First-principles data

crystal & symmetry & method & result \\
\hline
VFeCoBe & F-43m & r2SCAN meta-GGA & E$_{form}$ -0.18 eV per atom \\
Li6YSb3 & Immm & HSE06 hybrid DFT & computed energy band gap 0.37 eV \\
hexagonal Cr$_{5}$Si$_{3}$B & No. 193 & DFT (PBE) & K$_{0}$ 208 GPa \\
monoclinic Li$_{4}$Cr$_{3}$VO$_{8}$ & No. 12 & r2SCAN+U & crystal density 4.28 g/cc; decomposition energy ΔE$_{d}$ (compound minus competing phases) 4 meV per atom \\